First-principles data

intermetallic TaNb8 [I4/mmm], (100) surface, 14.7 Å thick layer
functional: HSE06
DOS near E_F (about ±0.2 eV): 0.859 states/eV per atom

intermetallic MgYZn [P-62m], (10-10) surface, 6.4 Å thick layer
functional: vdW-DF-cx
DOS near E_F (about ±0.2 eV): 1.087 states/eV per atom

IrCuAl2 [Cmme]
functional: LDA
DOS near E_F (about ±0.2 eV): 0.084 states/eV per atom

intermetallic Ta4Nb5 [P-3m1]
functional: r²SCAN+SOC
DOS near E_F (about ±0.2 eV): 1.339 states/eV per atom

FePt8 [I4/mmm], (110) surface, 11.7 Å film
functional: HSE06
DOS near E_F (about ±0.2 eV): 0.489 states/eV per atom
spin polarization near the Fermi level: -10.96 %
highest spin moment of any atom: 3.818 μB

As3 B2 In2 Sb1 [Cm]
functional: PBEsol
DOS near E_F (about ±0.2 eV): 0.196 states/eV per atom

Pt5In [C2/m], (010) surface, 8.5 Å film
functional: r²SCAN-L
DOS near E_F (about ±0.2 eV): 1.212 states/eV per atom

HgSnBi2 [R-3m], (11-20) surface, 4.4 Å film
functional: optB86b-vdW
DOS near E_F (about ±0.2 eV): 0.183 states/eV per atom

intermetallic MnFe4Al3 [P4/mmm], (110) surface, 9.9 Å thick layer
functional: PBEsol
remark: doubtful
DOS near E_F (about ±0.2 eV): 0.958 states/eV per atom
spin polarization near the Fermi level: -0.18 %

intermetallic TaV4Mo5 [P4/mmm], (110) surface, 8.7 Å thick layer
functional: r²SCAN+SOC
remark: doubtful
DOS near E_F (about ±0.2 eV): 0.818 states/eV per atom

intermetallic AgInSn [F-43m], (110) surface, 9.3 Å thick layer
functional: PBEsol
DOS near E_F (about ±0.2 eV): 0.352 states/eV per atom

lanthanum iron aluminum silicide (La3FeAl3Si2) [P-62m], (10-10) surface, 18.3 Å thick layer
functional: HISS
DOS near E_F (about ±0.2 eV): 0.251 states/eV per atom